With r2SCAN, we obtain for hexagonal ZrCo₃Si₂ (P6/mmm) a resistivity times mean free path along worst axis of 25.2 ×10⁻¹⁶ Ω m².

Calculations on tetragonal YIrGa₆ (P4/mmm) with r2SCAN yield a resistivity times mean free path along worst axis of 17.8 ×10⁻¹⁶ Ω m².